Computed values

Formula & Symmetry & System & Functional & Remark & Result \\
\hline
ScNi₄Au & F-43m & neutral nickel vacancy defect, 24-atom simulation cell, with respect to the elemental phases & BEEF-vdW & doubtful: it includes the strain energy of another functional's geometry & ΔE_f 1.10 eV \\
Nb₃Fe & P4/mmm & - & OFR2 & - & density of states within about 0.4 eV of the Fermi energy 0.841 states/eV per atom; spin polarisation near the Fermi level 15.71 % \\
Heusler ZrNi₂Ga(110) surface & - & thickness t = 8.5 Å & PBEsol & - & specific surface energy 1.75 J m⁻² \\
HgZn₄STe₄ & Imm2 & - & HSE06 & - & calculated electronic band gap 1.49 eV \\